Ga replacing Si near the interface of Si3N4 on the polar Al0.25Ga0.75N surfaces (2.8 Å into the amorphous Si3N4 from interface 2, the N face, (000-1), of Al0.25Ga0.75N against Si3N4, at a site bonded to 4 N) was studied in r2SCAN (remark: one site in one model; involves a charge at which the stack's own anions bond to each other; not converged with the cell's size; the same calculation in HSE06 missed its lab check), where its effective correlation energy U (charge 0) equals -0.27 eV.
Ca on Ga's site at the threading mixed (a+c) dislocation in GaN in P63mc (Burgers vector 1/3⟨11-23⟩, line along [0001], glide plane (1-100), lowest core structure found, one defect per 10.4 Å of line) was studied in r2SCAN (remark: not checked against measurements), where its transition level above the bulk valence band (0/-1, at the core) equals 0.91 eV and its transition level above the bulk valence band (0/-1, in the bulk) equals 0.14 eV.